Simulation summary

Measurements on SiO2 (P42/mnm) find a formation enthalpy of -874.4 kJ/mol (stishovite, 298 K). Calculations on rutile-type SiO<sub>2</sub> with DFT-HSE06 yield a heat of formation of -2.8 eV per atom. Calculations on LiZnBe<sub>2</sub>AlS<sub>5</sub> [Cmc2<sub>1</sub>] with DFT-HSE06 yield a calculated lowest direct bandgap of 4.34 eV.